According to r²SCAN, orthorhombic CdInAlO$_4$ (Cmcm, orthorhombic) has a calculated band gap of 1.8 eV.
According to r²SCAN, beta-W-type Nb$_3$In has an elongation of the equilibrium crystal habit of 1, a Wulff shape flatness of 1, a largest {hkl} Wulff area fraction of 54 %, a Wulff-shape surface energy Σγ_hkl A$_{hkl}$/ΣA_hkl of 1.936 J/m2, an energy of formation of a 5 nm nanocrystal of 0.225 eV per atom and a sphericity of the Wulff shape of 0.98.
At the r²SCAN+U level, Bi2NiO6 (P42/mnm) shows a B$_0$ of 154 GPa.
According to r²SCAN, orthorhombic NaCaTa$_2$O$_6$ (Cmmm, orthorhombic) has a calculated band gap of 0.0 eV.
According to rev-vdW-DF2, tetragonal Ga$_2$GeTe (I-42d, tetragonal) has a volume per atom of 27 Å³/atom.
At the r²SCAN level, the (121) surface of Ga2Te5 (I4/m) shows a surface energy γ of 0.2 J/m2.
At the an optimally tuned hybrid (PBE-based) level, SnB4O7 (Pmn21) shows a tuned amount of Fock exchange in the short range of 46.1 % and a second central moment of the Wannier function used in the tuning procedure of 1.76 Å².
According to r²SCAN+rVV10, rhombohedral Ca$_2$Zn$_6$Al (R-3m, rhombohedral) has a theoretical density of 5.17 g/cm3, an E$_{compound}$ − E$_{competing}$ phases of 29 meV per atom, a cohesive energy of the solid of 2.29 eV per atom and a total density of states (TDOS) at E$_F$ of 0.33 per eV per atom.
At the r²SCAN+rVV10 level, cubic Ca$_3$MgTe$_4$ (Pm-3m, cubic) shows a net magnetization of 0.0 μB per atom.
At the r²SCAN level, a (1 1 0)-oriented surface of orthorhombic Ir$_2$Pd (Immm, orthorhombic) shows a surface energy γ of 2.1 J/m2.
According to HSE, orthorhombic Rb$_2$O$_2$ (Immm, orthorhombic) has a calculated minimum vertical gap between the valence and conduction bands of 3.48 eV and a calculated band-gap energy (incl. SOC) of 3.40 eV.
At the r²SCAN level, Y4Ga2O (P21/m) shows a volume per atom of 24 Å³/atom.